First-principles data

crystal	space group	case	functional	remark	result
Ta$_{6}$C	P$\bar{3}$1m	-	MACE-MPA-0 (machine-learned potential)	without LO-TO splitting	maximum zone-center phonon frequency (no LO-TO splitting) 569 cm^-1
Sn$_{2}$CuAuNi$_{8}$	P3m1	-	PBEsol	-	calculated band gap 0.0 eV
V$_{2}$CSb	P6$_{3}$/mmc	-	SCAN	doubtful: it includes the strain energy of another functional's geometry	ΔE$_{f}$ -0.4 eV atom⁻¹
Al$_{2}$BiLaO$_{6}$	P$\bar{3}$m1	-	evGW0+BSE	-	optical reflectivity at a wavelength of 589 nm 13.65 %; RI at 589 nm 2.172
InAl3P2SbAs	Cm	+2% biaxial strain in the (100) plane	optPBE-vdW	-	reciprocal of the direction-averaged inverse hole effective mass 0.223 mₑ
Al$_{4}$CoFe$_{3}$	P4/mmm	at 2 GPa	PBEsol	-	calculated band gap 0.0 eV
Zn3Mg3Se2Te4	Cm	-	SevenNet-l3i5 (machine-learned potential)	-	ΔE$_{f}$ -0.7 eV atom⁻¹
HgSrBaGe	P$\bar{4}$3m	-	SevenNet-l3i5 (machine-learned potential)	-	ΔE$_{f}$ -0.5 eV atom⁻¹
Ag2NiPbO4	P2/m	-	HISS	not the ground state	maximum local spin moment 1.770 μ_B
NiMn$_{4}$Ta$_{5}$	P4/mmm	biaxially strained by +3% in the (001) plane	PBEsol	-	ΔE vs. the undeformed cell 28.25 meV atom⁻¹; average in-plane stress (tensile positive) 10.89 GPa
Cu$_{7}$Ag$_{3}$	C2/m	-	EAM (force field)	-	average volume per atom 14 A^3/atom
γ-bismuth stannate	-	-1% uniaxial deformation along [110]	PET-MAD-S 1.6+D3(BJ) (machine-learned potential)	-	average volume per atom 13 A^3/atom